Task: estimate the r2SCAN meta-GGA result for Mg on Hf's site next to interstitial H in HfZrO4 (Pc) (net spin 1 μB at charge 0 and 0 μB at charge -1, in a metastable form at charge -1) (remark: one charge is never the lowest (negative U); such barriers missed their lab check, and real ones can be far lower).
Answer: classical activation energy for electron capture at charge 0, from the CC diagram 1.72 eV

Task: estimate the HSE06 hybrid DFT result for the point defect Ag_C in C (Fd-3m, No. 227) (overall spin moment 2 μB when the defect charge is -1, 1 μB when it is -2) (remark: the spin is unsure; from an extrapolated curve; such barriers missed their lab check, and real ones can be far lower).
Answer: classical activation energy for electron capture at charge -1, from the CC diagram 1.48 eV

Task: estimate the r2SCAN meta-GGA result for the Be_Ga–Ca_Ga center in hexagonal GaN (overall spin moment 1 μB when the defect charge is -1, 0 μB when it is -2) (remark: the pair isn't bound at some charges; such barriers missed their lab check, and real ones can be far lower).
Answer: classical activation energy for electron capture at charge -1, from the CC diagram 0.27 eV, Marcus-theory energy barrier to electron capture, initial charge -1 0.39 eV and nonradiative hole capture barrier in the Marcus approximation, charge state -2 before capture 0.09 eV

Task: estimate the DD-r2SCAN result for interstitial Ag in alpha-Al2O3 (R-3c) (net spin 0 μB at charge +1 and 1 μB at charge 0) (remark: the same atoms are lower as another defect; one charge is never the lowest (negative U); from an extrapolated curve; such barriers missed their lab check, and real ones can be far lower).
Answer: classical activation energy for electron capture at charge +1, from the CC diagram 0.00 eV and Marcus-theory energy barrier to electron capture, initial charge +1 0.01 eV

Q: What does HISS give for the Au_Si–Si_i center in diamond cubic Si (net spin moment: 1 μB for charge 0, 0 μB for charge -1, metastable defect configuration for charge -1) (remark: it has rearranged away from the named sites; one charge is never the lowest (negative U); such barriers missed their lab check, and real ones can be far lower)?
A: The classical activation energy for electron capture at charge 0, from the CC diagram is 0.00 eV and the Marcus-theory energy barrier to electron capture, initial charge 0 is 0.00 eV.

Q: What does HISS give for N on O's site next to a vacancy of O in monoclinic HfO2 (P21/c) (on the O site with 4 Hf neighbours at a mean 2.20 Å and the O site with 4 Hf neighbours at a mean 2.20 Å, net spin 0 μB at charge -1 and 1 μB at charge -2, in a metastable form at charge -2) (remark: the pair isn't bound at some charges; such barriers missed their lab check, and real ones can be far lower)?
A: The classical activation energy for electron capture at charge -1, from the CC diagram is 0.12 eV.

Q: What does HISS give for the point defect Pt_Zr in monoclinic ZrO2 (P2_1/c, No. 14) (overall spin moment 0 μB when the defect charge is 0, 1 μB when it is -1) (remark: one charge is never the lowest (negative U); the host also self-traps holes; such barriers missed their lab check, and real ones can be far lower)?
A: The classical barrier for hole capture at charge state -1 (configuration-coordinate diagram) is 0.83 eV and the nonradiative hole capture barrier in the Marcus approximation, charge state -1 before capture is 0.74 eV.

Task: estimate the HISS result for the Zr_Si–V_Si center in low quartz (SiO2) (overall spin moment 1 μB when the defect charge is -1, 0 μB when it is -2) (remark: the same atoms are lower as another defect; it has rearranged away from the named sites; from an extrapolated curve; such barriers missed their lab check, and real ones can be far lower).
Answer: classical barrier for hole capture at charge state -2 (configuration-coordinate diagram) 1.98 eV

Task: estimate the HISS result for the point defect V_Ti in anatase TiO2 (I4_1/amd, No. 141) (net spin moment: 1 μB for charge -1, 0 μB for charge -2, metastable defect configuration for charge -1) (remark: one charge is never the lowest (negative U); the host also self-traps holes; from an extrapolated curve; such barriers missed their lab check, and real ones can be far lower).
Answer: classical barrier for hole capture at charge state -2 (configuration-coordinate diagram) 0.08 eV